Q: What does B3LYP-D4/C-PCM with 12 explicit outer waters give for aqueous [Si(C2H4NO2)(OH)5]²⁻ (octahedral, singlet, ligand bound by 1 amine N; ligand, in any protonation state: glycinate)?
A: The ⟨r(Si–N_amine)⟩ is 2.092 Å, the mean Si–O(hydroxo) distance is 1.770 Å, the number of H-bonds donated by the solute to the outer waters is 1 and the number of solute–outer water hydrogen bonds with the solute as acceptor is 9.